First-principles data

* monoclinic NiP2, ε_biax = +1.6% in the (100) plane, all other strains zero: MACE-MPA-0+D3(BJ) (machine-learned potential) energy relative to the unstrained cell 10.17 meV/atom, mean in-plane stress, positive in tension 6.877 GPa
* benitoite-type BaZrSi3O9, (0001) biaxial strain, ε = -3%: rigid-ion Morse (force field) energy relative to the unstrained cell 12.60 meV/atom, mean in-plane stress, positive in tension -4.697 GPa
* Sb2Se2Te (space group R-3m, #166), (0001) biaxial strain, ε = +1%: PET-OMAD-S+D3(BJ) (machine-learned potential) energy relative to the unstrained cell 1.037 meV/atom, mean in-plane stress, positive in tension 0.598 GPa
* ZnS (space group P63mc, #186), (11-20) biaxial strain, ε = +0.8%: GGA-PBEsol energy relative to the unstrained cell 0.879 meV/atom, mean in-plane stress, positive in tension 1.083 GPa